| crystal | space group | method | result |
|---|---|---|---|
| TaCoRu2 | P4/mmm | r2SCAN | unscreened plasma energy of free electrons 5.35 eV; lowest plasmon 10.67 eV; sunlight absorbed by an opaque piece 35 %; daylight through a 10 nm film 13 %; mean interband ε2 from 800 to 2500 nm 52 |
| Mg2Rh9Ir | P4/mmm | r2SCAN | unscreened plasma energy of free electrons 4.85 eV; least unscreened plasma energy over polarisations 3.69 eV; lowest plasmon 22.29 eV; plasmonic quality −ε1/ε2 at 633 nm 0.93; sunlight absorbed by an opaque piece 22 %; daylight through a 10 nm film 14 % |